crystal	space group	case	functional	remark	result
orthorhombic Al6NP5	Pmm2, No. 25	-	GW (G₀W₀@r2SCAN)	-	calculated band gap 1.38 eV
triclinic Cs3CuF6	P-1, No. 2	-	r2SCAN+D3(BJ)-ATM	doubtful	hole mass (harmonic mean over directions) 1.817 m_e
Cd2HfSnO6	R3	+3% biaxial strain in the (0001) plane, other dimensions held	TM	-	energy relative to the unstrained cell 29.71 meV/atom; mean in-plane stress, positive in tension 12.29 GPa
3R-CCl2Lu2	-	3 GPa	rVV10	-	volume 19.3 Å³ per atom
tetragonal AlRh2Ta	P4/mmm, No. 123	-	HSE	-	volume 14.3 Å³ per atom
hexagonal C2GaSiV4	P-6m2, No. 187	-	r²SCAN	-	formation energy -0.61 eV per atom
IrPt2Al3	Cmmm	-	r²SCAN	-	density of states within about 0.2 eV of the Fermi level 0.322 states/eV per atom; Drude plasma energy (mean over directions) 6.518 eV; resistivity times mean free path, ρλ (mean over directions) 10.39 10⁻¹⁶ Ω m²
Mg3NBi	Pm-3m	at 15 GPa	PET-OMat-S+D3(BJ) (machine-learned potential)	-	volume 14.6 Å³ per atom